orthorhombic Sr$_{2}$Si
functional: r2SCAN + SOC
remark: The undoped crystal's own electrons and holes change the coefficient by 10 μV/K or more up to 10¹⁸ per cm³ at 600 K and up to 10¹⁹ at 900 K, and the second set's often at heavier doping and lower temperature too. Those values, of which some even have their sign reversed, hang on the gap, and on giving electrons and holes the same relaxation time. r2SCAN usually makes a gap too narrow. HSE06 gives these bands a gap of 0.83 eV
a-axis Seebeck coefficient α$_{a}$ (undoped, T = 600 K): -121 uV/K
a-axis Seebeck coefficient α$_{a}$ (undoped, T = 900 K): -172 uV/K
S$_{b}$ (undoped, 600 K): -316 uV/K
S$_{b}$ (undoped, 900 K): -265 uV/K
Seebeck coefficient along c at zero doping and T = 600 K: -379 uV/K
Seebeck coefficient along c at zero doping and T = 900 K: -296 uV/K

SrCaSn$_{2}$Te$_{4}$ (#10)
functional: r2SCAN+rVV10
phonon free energy at 50 K: 16 meV per atom
phonon free energy at 100 K: 7 meV per atom
phonon free energy at 200 K: -25 meV per atom
phonon free energy at 298 K: -68 meV per atom
phonon free energy at 600 K: -247 meV per atom
phonon free energy at 1000 K: -544 meV per atom

NdAg2In (Fm-3m)
functional: DFT (r2SCAN)
superconducting gap parameter Δ without local 4f moments: 0.037 meV
London penetration length excluding 4f moments: 53 nm
coherence length ξ neglecting 4f moments: 2800 nm
electronic specific heat coefficient γ including electron-phonon enhancement: 4.6 mJ/(K² mol of formula units)
sum of the spin-up and spin-down DOS at the Fermi energy: 0.34 per eV per atom
ħΩ_p: 4.5 eV

MoO$_{3}$ (#161)
functional: DFT (r2SCAN)
mean force-constant self-term for Mo: 727 N/m
mean force-constant self-term for O: 265 N/m

Sr$_{3}$FeTiO$_{7}$ (#107)
functional: r2SCAN+U
remark: has imaginary modes
largest imaginary phonon frequency: -416 cm^-1

AgOF (P-1)
functional: DFT (r2SCAN)
mean force-constant self-term for Ag: 71 N/m
mean force-constant self-term for O: 325 N/m
mean force-constant self-term for F: 47 N/m

LiSr$_{3}$RuO$_{6}$ (#167), 300 K
functional: DFT (r2SCAN)
median heat-carrier MFP: 22 nm
median phonon group velocity (heat-carrying modes): 3.1 km s⁻¹
median heat-carrier lifetime: 5.8 ps

SrSi$_{6}$N$_{8}$ (#44), 600 K
functional: DFT (r2SCAN)
lattice thermal conductivity (k$_{L}$): 7.3 W/m·K
lattice thermal conductivity κ$_{pure}$ of isotopically pure material: 7.4 W/m·K
κ$_{L}$ at 100 nm grain size: 5.9 W/m·K
phonon thermal diffusivity: 2.5 mm²/s
C$_{V}$/V: 2.96 MJ/(m³ K)
anharmonic linewidth/frequency (heat-capacity-weighted, %): 1.8

SiAs2Te4 (R-3m)
functional: r2SCAN+rVV10
remark: may be too low, without LO-TO splitting
maximum phonon wavenumber: 254 cm^-1

LiSrSb (#62)
functional: r2SCAN+rVV10 and r2SCAN
average energy of the polar longitudinal-optic modes: 22 meV

Ho(CH$_{3}$ON)$_{2}$(HCO$_{2}$)$_{3}$ (#5)
functional: DFT (r2SCAN)
mean force-constant self-term for N: 903 N/m
mean force-constant self-term for H: 240 N/m
mean force-constant self-term for Ho: 238 N/m
mean force-constant self-term for C: 941 N/m
mean force-constant self-term for O: 429 N/m

Ba$_{3}$SiO (#74), n-type conduction
functional: HSE06 + SOC
peak thermoelectric power factor per relaxation time at 300 K for a thermopower magnitude of 100 μV/K or more: 4.5 ×10¹⁰ W/(m K² s)
peak thermoelectric power factor per relaxation time at 900 K for a thermopower magnitude of 100 μV/K or more: 29 ×10¹⁰ W/(m K² s)

Au$_{3}$O$_{2}$(CO$_{3}$)$_{2}$ (#14)
functional: DFT (r2SCAN)
average phonon frequency: 495 cm^-1
Debye temperature from the first moment of the phonon density of states: 950 K
largest phonon band gap: 303 cm^-1
ZPVE: 92.1 meV per atom
c$_{V}$(298 K): 0.289 J g⁻¹ K⁻¹

Rb2MnH5 (P4/mmm)
functional: DFT (r2SCAN)
one-dimensional r.m.s. amplitude of vibration of rubidium atoms at 0 K: 0.057 Å
one-dimensional r.m.s. amplitude of vibration of manganese atoms at 0 K: 0.052 Å
one-dimensional r.m.s. amplitude of vibration of hydrogen atoms at 0 K: 0.155 Å

rock-salt PbS
functional: r2SCAN + SOC
remark: The undoped crystal's own electrons and holes change the coefficient by 10 μV/K or more up to 10¹⁸ per cm³ at 300 K, up to 10¹⁹ at 600 K and up to 10¹⁹ at 900 K, and the second set's often at heavier doping and lower temperature too. Those values hang on the gap, and on giving electrons and holes the same relaxation time. r2SCAN usually makes a gap too narrow. HSE06 gives these bands a gap of 0.29 eV
300 K thermoelectric power (TEP) without doping: 5 uV/K
600 K thermoelectric power (TEP) without doping: 3 uV/K
900 K thermoelectric power (TEP) without doping: 3 uV/K

CaTiTeO6 (P312), at 300 K
functional: DFT (r2SCAN)
κ$_{L}$ along a in a single 100 nm grain: 5.8 W/m·K
lattice contribution to the thermal conductivity along b within one grain of size 100 nm: 5.8 W/m·K
c-axis lattice thermal conductivity of a single 100 nm grain: 3.1 W/m·K